Calculated properties

perovskite TiFeO₃ [Pnma] by r²SCANh -> formation energy -2.57 eV per atom; vs expt.: TiFeO3 (ilmenite, R-3): formation enthalpy = -1231.9 kJ/mol (298 K, internally consistent dataset, optimised value)